Calculated properties

crystal  case  theory  remark  result
isolated slab with 6 metal-atom layers built from bulk P42/nmc HfO2 in the (101) orientation  indices based on a 3.6 × 3.6 × 5.2 Å unit cell, no adsorbates, 2 La_Hf + 1 V_O per 45 Å² cell, dopants at the slab center  r2SCAN+rVV10  not checked against measurements; includes the doped film's leaving its phase  solution energy (taking up hexagonal La2O3 and giving off monoclinic HfO2) -0.480 eV per La; magnitude of the change on doping in the vacuum-level step 0.48 eV
isolated slab with 6 metal-atom layers built from bulk P42/nmc ZrO2 in the (101) orientation  indexed on a 3.6 × 3.6 × 5.2 Å cell, bare, doped with 1 La for Zr and 1 interstitial H per 45 Å² cell, dopants in the second cation layer  LDA on r2SCAN+rVV10 geometries  not checked against measurements  solution energy (taking up hexagonal La2O3 and H2O and giving off monoclinic ZrO2) -0.392 eV per La; change on doping in the vacuum-level step (face near the dopants minus far face) 0.01 eV
isolated slab with 6 metal-atom layers built from bulk P42/nmc Hf0.5Zr0.5O2 in the (101) orientation  indexed on a 3.6 × 3.6 × 5.2 Å cell, Hf and Zr in alternate planes, bare, doped with 2 La for Hf and 1 O vacancy per 45 Å² cell, dopants in the middle layers  one-shot HSE06 on r2SCAN+rVV10 orbitals and geometries  not checked against measurements; includes the doped film's leaving its phase  solution energy (taking up hexagonal La2O3 and giving off monoclinic HfO2) -0.599 eV per La